Calculated properties

Crystal & Case & Method & Zr-O Wiberg bond order (bond to the leaving group) & Zr-F Wiberg bond order (new bond) \\
\hline
first intermediate in the aqueous cleavage of the Zr-O bond of Zr(OH)$_3$-OZr(OH)$_3$ (a cluster model of ZrO$_2$) by HF$_2$⁻ with NH$_4$⁺ & 3 further explicit waters, etchant at 1 mol/L, its parts already together, a path on which the metal first binds the new group; at this point: with the bond whole and a new group other than water on the metal & ωB97M-V/SMD//B3LYP-D4 & 1.01 & 0.62 \\